DFT results

- Cu15Zn [P4/mmm]: r²SCAN intensity reflection coefficient at 450 nm 58 %, intensity reflection coefficient at 550 nm 68 %, intensity reflection coefficient at 633 nm 75 %, intensity reflection coefficient at 650 nm 78 %
- SnInY4N [Cmcm, #63]: r²SCAN intensity reflection coefficient at 450 nm 38 %, intensity reflection coefficient at 550 nm 40 %, intensity reflection coefficient at 633 nm 50 %, intensity reflection coefficient at 650 nm 51 %